When the scandium indium nitride ScInN2 (R-3m, rhombohedral) is calculated with DFT-PBEsol (remark: doubtful: it includes the strain energy of another functional's geometry), the energy of formation is -0.96 eV/atom.
We ran DFT-PBE on Sn5Ge3Pb2 (Cm, monoclinic) and found that its energy of formation is 0.10 eV/atom.